First-principles data

F_i in a-In-Ga-Zn-O (In:Ga:Zn = 4:1:1) (fluoride site at q = -1, bond lengths F–Zn 2.01 and 2.15 Å, F–In 2.26 Å, E_F at the CBM, relative to ½F2) was studied in DD-PBE0 (remark: a learned potential made the glass; not checked against measurements; one site in one model), where its formation energy (charge -1) equals -3.40 eV.
A substrate-free layer, 0.2 nm thick, parallel to the (110) plane of AlNi (space group Pm-3m) (conduction along [1-10] at 300 K, thickness of 1 atomic plane) was studied in PBEsol on rescaled r2SCAN geometries (remark: not checked against measurements), where its ballistic conductance per width (Fermi level shifted by -0.2 eV) equals 3.31 G₀/nm, its ballistic conductance per width (Fermi level shifted by -0.1 eV) equals 4.21 G₀/nm, its ballistic conductance per width (Fermi level shifted by +0.1 eV) equals 4.22 G₀/nm and its ballistic conductance per width (Fermi level shifted by +0.2 eV) equals 4.35 G₀/nm.
Within ωB97M-V//ωB97X-D3(BJ), the gas-phase dissociative electron attachment e⁻ + SiH3(OMe) → SiH3 + OCH3⁻ (remark: not checked against measurements) is found to have a thermochemical threshold energy at 0 K of 3.22 eV.
Within r2SCAN+rVV10, the reaction O-SiH(NMe2)2* + H2O → O-SiH(NMe2)(OH)* + HNMe2 (co-reactant's ligand exchange; following O-H* + SiH(NMe2)3 → O-SiH(NMe2)2* + HNMe2; the grafted Si is bonded to one O of the surface) on α-cristobalite SiO2(101) with 4.9 single silanols per nm² (1.63 nm² cell) is found to have a Bader charge of the reacting Si atom at the transition state of 3.15 e and a Bader charge of the reacting N atom at the transition state of -1.42 e.
the gas-phase dissociative ionization e⁻ + Hf(NMe2)(OMe) → Hf(NMe2) + OCH3⁺ (rearranged) + 2 e⁻ was studied in ωB97M-V//ωB97X-D3(BJ) (remark: not checked against measurements), where its thermochemical threshold energy at 0 K equals 12.26 eV.
Within HSE06-D3(BJ)//r2SCAN+rVV10, the reaction Hf(acac)2* + F* + Hacac(g) → Hf(acac)3* + HF(g) at a top Hf atom (originally bonded to 5 F and 1 O) on amorphous-phase HfO2, θ(F) = 6.7 nm⁻² (1.19 nm² supercell) (remark: not checked against measurements; a state may be metastable; crowded by its periodic images; one patch of a glass that a learned potential made; the surface is metastable, as it has a lower form) is found to have a reaction energy of the ligand's uptake of -0.26 eV.
polar orthorhombic (Pca21) ZrO2 with Gd on 12.5% of the cation sites and Ta on 12.5% of the cation sites (stress-free, one quasi-random Zr24Gd4Ta4O64 cell, uniform polarization reversal with oxygen crossing the cation planes, through Pbcm) was studied in LDA (remark: the same calculation in r2SCAN+rVV10 missed its lab check; real films switch at far lower fields), where its intrinsic coercive field from the path's steepest slope (forward) equals 14.7 MV/cm and its intrinsic coercive field from the path's steepest slope (backward) equals 15.7 MV/cm.
Within transition-state theory on optB88-vdW//r2SCAN+rVV10, the reaction Hf(NMe2)4 → Hf(NMe2)3* + NMe2* (Hf(NMe2)4 = tetrakis(dimethylamido)hafnium) at a full inhibitor layer of butanethiol (bound by BuSH → C4H9S* + ½ H2; 5.4 per nm²), less one molecule per cell, on bare Pt(111) slab (10 Pa gas pressure, 1.67 nm² cell) (remark: not checked against measurements; a surface atom is drawn up, over an unknown barrier; an unconfirmed saddle; the inhibitors move aside, over an unknown barrier; with estimated vibrations) is found to have a log10 of the rate constant of the reaction from the adsorbed state in s⁻¹ (250 °C) of -18.8.
tetragonal (P42/nmc) HfO2 with Gd on 6.25% of the cation sites and compensating vacancies on 1.56% of the O sites (clamped to the polar phase's (111) plane at +2% biaxial strain, in its own lowest orientation, one quasi-random Hf30Gd2O63 cell) was studied in r2SCAN+rVV10 (remark: not checked against measurements; the tetragonal cell is distorted, and is tetragonal only on average), where its shortest edge of the pseudocubic cell equals 5.097 Å, its middle edge of the pseudocubic cell equals 5.108 Å and its longest edge of the pseudocubic cell equals 5.208 Å.
an B atom occupying an Ta site in amorphous Ta36Si14N50 (mean across local environments, one per site) was studied in RPBE on r2SCAN geometries (remark: not checked against measurements; a learned potential made the glass; only 1 site gave a value), where its substitution energy (against bulk B and bulk Ta) equals 1.21 eV.
wurtzite GaN doped with 8.33% Sc on the cation sites (unstressed single-domain crystal, disorder represented by a single Ga44Sc4N48 quasirandom cell) was studied in PBEsol (remark: the same calculation in r2SCAN+rVV10 missed its lab check), where its piezoelectric constant d33 equals 4.0 pm/V, its piezoelectric constant d31 equals -1.9 pm/V, its piezoelectric constant d15 equals -3.4 pm/V and its piezoelectric constant d33,f of a clamped film (along c) equals 2.83 pm/V.
Within scalar-relativistic r2SCAN, an isolated pair of neutral K and Hg atoms (lowest electronic state found, classical scattering by the repulsive part of the potential, by centre-of-mass energy) (remark: not checked against measurements) is found to have a momentum-transfer cross section (at 100 eV) of 4.66 Å², a momentum-transfer cross section (at 300 eV) of 2.84 Å², a momentum-transfer cross section (at 1000 eV) of 1.55 Å² and a momentum-transfer cross section (at 3000 eV) of 0.804 Å².